crystal  case  method  remark  result
the gas-phase dissociation IrClBr⁺ → IrCl⁺ + Br  -  ωB97M-V//ωB97X-D3(BJ)  not checked against measurements; includes a large, rough spin-orbit shift; a ground state's spin is unsure  0 K dissociation energy 2.43 eV
monoclinic ZrO2(010) sandwiched between TiN(001) electrodes with an excess of 5.5 O atoms/nm²  La on Zr's site (2.8 Å into the monoclinic ZrO2(010) from the electrode's outer plane; nearest its centre are La at 0.0 Å, O at 2.2 Å and O at 2.3 Å) in a stack  PBEsol on r²SCAN geometries  atoms' shifts narrowly missed their lab check; one small model of the interface; includes a wider rearrangement of the stack  defect-induced initial-state O 1s CLS of a single atom at 2.8 Å from the centre of the defect 0.05 eV; defect-induced initial-state O 1s CLS of a single atom at 2.9 Å from the centre of the defect -0.45 eV; defect-induced initial-state N 1s CLS of a single atom at 3.0 Å from the centre of the defect 0.06 eV; defect-induced Ti 2p BE shift without final-state effects (one atom 3.3 Å from the defect center, lower signed value of the 2 site types there) -0.30 eV; defect-induced initial-state Ti 2p binding-energy shift for one atom 3.3 Å from the defect center (higher-valued of 2 site types at that distance) -0.04 eV; defect-induced Zr 3d BE shift without final-state effects (one atom 3.5 Å from the defect center, lower signed value of the 2 site types there) -0.41 eV